First-principles data

r²SCAN+rVV10 gives C13H14O4 (P-1) a pressure coefficient of the band gap dE_g/dP of -35.9 meV/GPa, a calculated bandgap volume deformation potential α_V of 0.48 eV, a calculated dE_g^dir/d ln V of 0.37 eV and a bulk modulus of 13.4 GPa.
r²SCAN+rVV10 predicts that C10H18N8S2 (C2/c) has a carbon 2p occupation number per atom of 2.9, a C 2p-band center vs. VBM (occupied states) of -4.78 eV, a hydrogen 1s occupation number per atom of 0.7, a H 1s-band center vs. VBM (occupied states) of -4.91 eV, a nitrogen 2p occupation number per atom of 3.1 and a N 2p-band center vs. VBM (occupied states) of -4.34 eV.